Computed values

We ran SevenNet-l3i5 (machine-learned potential) on the TaNbN2 (100) surface (space group #44) (film thickness 7.2 Å) and found that its γ_surf is 2.75 J m⁻².
We ran DFT (PBEsol) on the V5MnRu6 (010) surface (space group #65) (film thickness 6.3 Å) (remark: not the ground state) and found that its γ_surf is 2.87 J m⁻².
We ran PET-MAD-S 1.6 (machine-learned potential) on K on the Sr site in SrIrIn2 (space group #63) (1 in every 8 substituted) and found that its substitution energy E_sub is 1.60 eV.
When the Sr2IrAuIn4 (010) surface (space group #38) (film thickness 11.2 Å) is calculated with HISS, the theoretical energy band gap is 0.00 eV.
We ran DFT (PBEsol) on the K2PtAs2 (100) surface (space group #63) (film thickness 12.6 Å) and found that its work function Φ is 2.45 eV.
We ran DFT (PBEsol) on NaLi4NBr2 (space group #166) and found that its hole eff. mass (directional harmonic avg.) is 1.032 mₑ, its arithmetic mean of the Voigt and Reuss shear moduli is 20.87 GPa, its polycrystalline Young's modulus (Hill) is 51.94 GPa, its elastic modulus C11 is 61.88 GPa and its elastic modulus C12 is 24.36 GPa.
When Ca8Bi3AsO2 (space group #38) is calculated with SCAN (remark: doubtful: it includes the strain energy of another functional's geometry), the formation enthalpy is -1.74 eV atom⁻¹.
We ran PBEsol+U on half-Heusler HoPdBi and found that its density of states within about 0.2 eV of the Fermi energy is 2.359 states/eV per atom, its average band velocity magnitude at EF is 1.237 10⁵ m/s, its spin polarization near EF is -76.52 % and its max. atomic spin moment ms is 3.320 μB.
When Na on the Sr site in SrFeB (space group #129) (1 in every 8 substituted) is calculated with DFT (PBEsol), the unit-cell parameter a is 3.695 angstrom, the c lattice constant is 8.608 angstrom, the average of the 9 shortest interatomic distances from the doping site is 3.085 angstrom and the volume change per atom is -0.373 %.
We ran WC on the Rh3NiAl6 (11-20) surface (space group #156) (film thickness 6.2 Å) and found that its density of states within about 0.2 eV of the Fermi energy is 0.542 states/eV per atom.
When Mo on the Nb site in WC-type NbN (12.5% Mo doping) is calculated with DFT (r2SCAN), the unit-cell parameter a is 2.944 angstrom, the c lattice constant is 2.865 angstrom, the average of the 6 shortest interatomic distances from the doping site is 2.207 angstrom and the volume change per atom is -1.028 %.
When a neutral H vacancy in Ca5Ge3H (space group I4/mcm) (36-atom cell) is calculated with DFT (LDA), the density of states within about 0.4 eV of the Fermi energy is 0.491 states/eV per atom.
When the Au4Al (001) surface (space group #198) (film thickness 10.4 Å) is calculated with N12 (remark: doubtful: it includes the strain energy of another functional's geometry), the γ_surf is 1.19 J m⁻².
We ran MACE-MPA-0+D3(BJ) (machine-learned potential) on In4Al7GeP12 (space group #1) (two dopants in close proximity) and found that its binding energy Eb of the defect pair (negative for attraction) is 0.188 eV.
We ran HSE06+D3(BJ) on Ga2TeS4 (space group #12) (remark: doubtful: it includes the strain energy of another functional's geometry) and found that its formation enthalpy is -0.60 eV atom⁻¹.
When Sn on the In site (site 4 of 6) in In3GaSe2S2 (space group #156) (1 in every 18 substituted) is calculated with rVV10, the substitution energy E_sub is 1.03 eV.
When the Mg2TaN3 (100) surface (space group #36) (film thickness 5.1 Å) is calculated with TASK, the electron affinity (EA) is 0.66 eV.
When Ca2RhPt3Sn4 (space group P-4m2) is calculated with rev-vdW-DF2, the density of states within about 0.4 eV of the Fermi energy is 0.470 states/eV per atom.
When Ag2CuSnSe4 (space group #82) is calculated with DFT (r2SCAN), the unit-cell parameter a is 5.962 angstrom, the c lattice constant is 11.47 angstrom, the ρ_calc is 5.816 g/cm3, the average nearest-neighbour interatomic distance is 2.470 angstrom and the smallest interatomic separation is 2.387 angstrom.
We ran DFT (r2SCAN) on Rb2Zn3O4 (space group C2/c) and found that its theoretical largest spacing between adjacent energy levels near the Fermi level is 2.026 eV and its theoretical energy gap between occupied and unoccupied states is 2.026 eV.
When Rh on the Mg site in cubic Mg2Ge (6.25% Rh doping) is calculated with PBEsol+DMFT, the long-time d-shell moment in the paramagnet (maximum over sites) is 0.133 μB and the max. d-shell μ_inst is 1.131 μB.
We ran hybrid DFT (HSE06) on Sb on the Ge site in A15 Cr3Ge (1 in every 8 substituted) and found that its density of states within about 0.4 eV of the Fermi energy is 0.521 states/eV per atom.
When the Cd2HgS2Se (100) surface (space group #36) (film thickness 12.6 Å) is calculated with vdW-DF3-opt2, the electron affinity (EA) is 4.94 eV.
When the (100) surface of HfPdGa2 (space group Pnma) (6.5 Å film) is calculated with hybrid DFT (HSE06) (remark: doubtful), the work function Φ is 4.43 eV.
When AuCu5Sn6 (space group #162) is calculated with PET-OMat-S (machine-learned potential), the formation enthalpy is -0.05 eV atom⁻¹.
We ran DFT (LDA) on a neutral Au-on-S antisite in RbAuZnS2 (space group #67) (pure-element reservoirs, 30-atom supercell) (remark: doubtful: it includes the strain energy of another functional's geometry) and found that its formation energy is 3.84 eV.
When the VCuAl (100) surface (space group #129) (film thickness 7.6 Å) is calculated with hybrid DFT (HSE06) (remark: doubtful), the work function Φ is 3.73 eV.
When a neutral B-on-N antisite in NaSr4B3N6 (space group #229) (periodic cell with 28 atoms) is calculated with DFT (PBEsol), the theoretical energy gap between occupied and unoccupied states is 0.512 eV.
We ran hybrid DFT (HSE06) on the CsNaCd2Sb2 (11-20) surface (space group #164) (film thickness 4.8 Å) (remark: doubtful: this k-mesh is coarse for a metal) and found that its IP is 3.87 eV.
When a neutral vacancy on the C sublattice in LaV2Si2C (space group #123) (periodic cell with 24 atoms) is calculated with optB86b-vdW, the density of states within about 0.4 eV of the Fermi energy is 0.745 states/eV per atom.
We ran hybrid DFT (HSE06) on Lu on the Ca site in cubic CaSiO3 perovskite (space group #221) (1 in every 8 substituted) (remark: doubtful) and found that its cell spin magnetic moment is 0.250 μB and its max. atomic spin moment ms is 0.019 μB.
We ran hybrid DFT (HSE06) on Ge on the Bi site in Ca4BiTe2I (space group #139) (1 in every 4 substituted) and found that its cell spin magnetic moment is 1 μB and its max. atomic spin moment ms is 0.432 μB.